At the transition-state theory on ωB97M-V//r2SCAN+rVV10 level, the reaction O-H* + Hf(NMe2)4 → O-Hf(NMe2)3* + HNMe2 (Hf(NMe2)4 = tetrakis(dimethylamido)hafnium) on aminated monoclinic HfO2(001), with 3.8 bridging NH2 and 3.8 bridging OH per nm² (1.06 nm² cell, gas at 10 Pa) (remark: r2SCAN+rVV10 missed its lab check on sticking probabilities; a lower path may exist; crowded by its periodic images; the slab has a lower form) shows an Ea(from adsorbed state, 250 °C) in the Arrhenius rate law of 0.35 eV, a log10 of the surface reaction rate constant relative to the adsorbed state, k in s⁻¹, T = 250 °C of 10.7, a log10(k_rev/s⁻¹) at 250 °C of 11.4 and a base-10 logarithm of the reactive sticking coefficient, 250 °C of 0.0. According to transition-state theory on ωB97M-V//r2SCAN+rVV10, the reaction Ru(cymene)(chd·H)* + H2 → RuH(cymene)(chd·H)* + H* (with that H on an atom that held the fragment) on a-SiO2 (4.1 OH nm⁻²) bearing O-Ru(cymene)(chd·H)* from O-H* + Ru(cymene)(chd) → O-Ru(cymene)(chd·H)* (1.45 nm² cell, gas at 10 Pa) (remark: not checked against measurements; a lower path may exist; one patch of a glass that a learned potential made; the precursor's own reaction is doubtful; the slab has a lower form) has an Ea(from adsorbed state, 250 °C) in the Arrhenius rate law of 1.20 eV, a log10 of the surface reaction rate constant relative to the adsorbed state, k in s⁻¹, T = 250 °C of -1.7 and a log10 of the forward rate per site in s⁻¹ at 250 °C, ignoring the reverse reaction of -7.7. According to transition-state theory on r2SCAN+rVV10, W(CO)6 adsorbed on a full inhibitor layer of aniline (bound by aniline → C6H6N* + ½ H2; 2.7 per nm²), less one molecule per cell, on bare W(110) (1.48 nm² cell) (remark: not checked against measurements; with estimated vibrations) has a log10 of the rate coefficient for molecular desorption in s⁻¹ at 150 °C of 12.3. According to r2SCAN+rVV10, the reaction MoCl5 → MoCl4* + Cl* at a full inhibitor layer of butanethiol (bound by BuSH → C4H9S* + ½ H2; 7.0 per nm²), less one molecule per cell, on clean Rh(111) (0.99 nm² cell) (remark: an inhibitor lifts off the surface, over an unknown barrier; includes a rearrangement of the surface; r2SCAN+rVV10's magnetism here may be an artefact; the inhibitors move aside, over an unknown barrier; the reference layer relaxed to a lower form) has a reacting Mo–Cl bond distance at the saddle point of 2.95 Å, a reacting Mo–Rh bond distance at the saddle point of 2.56 Å and a reacting Cl–Rh bond distance at the saddle point of 2.41 Å.